hexagonal La-Ni-Ir compound LaNiIr [P-6m2, hexagonal] was studied in r²SCAN, where its real dielectric function ε1(633 nm) equals -0.82 and its optical dielectric constant (imaginary part, 633 nm) equals 30.